Crystal; Space group; Case; Method; ⟨δ⟩ relative to CaSnO3 or SnO2 [mm/s]
Ba2Ag3Sn6; P-62m; 119Sn Mössbauer spectrum; DFT-r2SCAN; 2.32
La6FeSn2S14; P3; 119Sn Mössbauer spectrum; DFT-r2SCAN; 1.31
orthorhombic V12MoSn3; Pmmm, #47; 119Sn nuclear gamma resonance (NGR) spectrum; DFT-r2SCAN; 1.46
monoclinic Ca2Ir2Sn3; C2/m, #12; 119Sn nuclear gamma resonance (NGR) spectrum; DFT-r2SCAN; 1.74
monoclinic BaSn2O3; C2/m, #12; 119Sn nuclear gamma resonance (NGR) spectrum; r²SCAN+rVV10; 2.30
Ca3Cu4Sn7; C2/m; 119Sn Mössbauer spectrum; DFT-r2SCAN; 2.16
orthorhombic YMgSn3; Pbcm, #57; 119Sn nuclear gamma resonance (NGR) spectrum; DFT-r2SCAN; 2.25
tetragonal Sr2LaRh4Sn3; P-4m2, #115; 119Sn nuclear gamma resonance (NGR) spectrum; DFT-r2SCAN; 1.76